Calculated properties

Within SevenNet-0 (machine-learned potential), Pt₃Rh₂Al (Cmmm, orthorhombic) is found to have an enthalpy of formation of -0.41 eV per atom.

Within vdW-DF-cx, Si₃GeSn₂ (P3m1, trigonal) is found to have a density of states N(E) averaged over approximately EF ± 0.4 eV of 0.165 states/eV per atom.

In experiments on ZnO (phase not stated), the band gap is 3.4 eV (intrinsic, undoped). Within MVS, rock-salt ZnO is found to have a calculated electronic band gap of 1.67 eV.

CoGaAl (P4₂/mmc, tetragonal) was studied in SevenNet-l3i5 (machine-learned potential), where its c44 equals 54.02 GPa, its Poisson's ratio (Voigt–Reuss–Hill average) equals 0.292, its longitudinal sound velocity vl (polycrystalline) equals 6.055 km/s, its polycrystalline shear wave velocity equals 3.280 km/s and its θD^el equals 443.6 K.

Cd₂SnS₃ (Immm, orthorhombic) was studied in DFT (LDA), where its density of states N(E) averaged over approximately EF ± 0.2 eV equals 0.141 states/eV per atom.

Within DFT (r2SCAN), Hg₅Se₄Te (P3m1, trigonal) (-0.5% uniaxial strain along [0001]) is found to have a unit-cell parameter a of 4.441 angstrom, a c-axis length of 36.10 angstrom, a calculated density of 7.788 g/cm³, an avg. NN distance rNN of 2.695 angstrom, a distance from tellurium to the closest atom in its first coordination shell of 2.794 angstrom and a d_max from Te to its first coordination shell of 2.853 angstrom.

LaPt2Ga2 (P4/nmm) was studied in PET-OMAD-S (machine-learned potential), where its bulk modulus B0 equals 121 GPa.

C4H4O2 (P21) (+2% biaxial strain in the (001) plane) was studied in DD-RSH-CAM, where its calculated minimum vertical band gap equals 7.576 eV.

When NiB (Cmcm) is measured, the band gap is 0 eV (metallic, no gap). Within optB88-vdW, NiB (Cmcm, orthorhombic) is found to have a calculated electronic band gap of 0.00 eV.

BaAg₂GeSe₃S (Cm, monoclinic) (-1.5% biaxial strain in the (010) plane) was studied in DFT (PBEsol), where its density of states N(E) averaged over approximately EF ± 0.2 eV equals 0.011 states/eV per atom, its elastic strain energy equals 2.726 meV/atom and its mean in-plane stress (negative in compression) equals -1.128 GPa.

Au₂Mg (P6₃/mmc, hexagonal) was studied in DFT (r2SCAN), where its density of states N(E) averaged over approximately EF ± 0.2 eV equals 0.287 states/eV per atom.

Within hybrid DFT (HSE06), CoPt₇ (Fm3̄m, cubic) (+2% biaxial strain in the (001) plane, other dimensions held) (remark: doubtful) is found to have a density of states N(E) averaged over approximately EF ± 0.2 eV of 0.521 states/eV per atom, an elastic strain energy of 19.04 meV/atom and a mean in-plane stress (negative in compression) of 9.657 GPa.

Within DFT (PBEsol), Y₄LuP₅ (I4/m, tetragonal) (+3% biaxial strain in the (001) plane) is found to have a reflectance at 589 nm of 38.10 %, a n(589 nm) of 3.219, an optical constant k at λ = 589 nm of 1.733, a n(193 nm) of 1.672 and an optical constant k at λ = 193 nm of 2.280.

Fe₆Al₂O (Fm3̄m, cubic) was studied in PBEsol+SOC, where its density of states N(E) averaged over approximately EF ± 0.2 eV equals 1.202 states/eV per atom, its largest single-site spin moment (m_max) equals 1.334 Bohr magnetons and its largest orbital moment magnitude on any atom equals 0.064 Bohr magnetons.

Within DFT (r2SCAN), TiMnFe4 (F-43m) (remark: doubtful) is found to have a magnetic moment of 1.90 Bohr magnetons per atom.

Within DFT (r2SCAN), Hf₃ZrC₂ (Pm, monoclinic) (-1% uniaxial strain along [010]) is found to have a unit-cell parameter a of 5.644 angstrom, a b lattice parameter of 3.258 angstrom, a c-axis length of 5.729 angstrom, a calculated density of 10.96 g/cm³, an avg. NN distance rNN of 2.258 angstrom and a distance from zirconium to the closest atom in its first coordination shell of 2.301 angstrom.